First-principles data

V5W3Pd4 in I4mm (I4mm order with 33% unlike pairs) was studied in HISS (remark: doubtful: it includes the strain energy of another functional's geometry), where its E_rel (reference: I4mm ordering, 50% unlike pairs) equals -20.08 meV per atom.